Calculations on a vacancy on the O sublattice (V_O) in CsY(SeO4)2 [P-3m1, no. 164] (2d site at fractional coordinates 1/3, 2/3, 0.09, in equilibrium with the competing phases the host would decompose into) with r2SCAN with HSE06 band edges (remark: further charges may be stable; The perfect crystal gains by a distortion that a defect or a carrier set off in another calculation, so it is probably unstable at 0 K, and these numbers are for the undistorted form) yield a midgap formation energy of 0.17 eV.
Calculations on a random alloy of AlSb0.891As0.109 [F-43m] with r2SCAN+rVV10 yield a mean separation between nearest-neighbor aluminum and antimony atoms of 2.66 angstrom and a mean separation between nearest-neighbor aluminum and arsenic atoms of 2.50 angstrom.